DFT results

Crystal & Case & Theory & Remark & ⁶⁷Zn quadrupolar coupling constant C_Q [MHz] \\
\hline
amorphous phase of InGaZnO$_{4}$ (270 K/ps quench) & Zn atom (bonded to 4 O at 1.89 to 2.03 Å), sample 6, generated by quenching, no defect introduced & HSE06 on r2SCAN geometries & such values missed their lab check; a learned potential made the glass & -20.8 \\